polar orthorhombic hafnium dioxide (Pca2₁, #29), Si_Hf-Ta_Hf complex, charge -2, spin 1/2, about C1 symmetry, nucleus: Ta with 7 O at 1.99 to 2.34 Å, part of the defect and with the most spin | HSE06 (remark: transition-metal guests' couplings missed their lab check; much of the isotropic part may be the PAW potential's error; the PAW potential made test molecules' isotropic parts too large; the electron may be partly the host's own; the orbital term is left out, and may be large; the isotropic part lacks core polarization; in a test radical the isotropic part was over 25% off the all-electron value) | A(¹⁸¹Ta) principal component (smallest in magnitude): -384 MHz | A(¹⁸¹Ta) principal component (intermediate in magnitude): -431 MHz | largest-magnitude principal value of A(¹⁸¹Ta): -634 MHz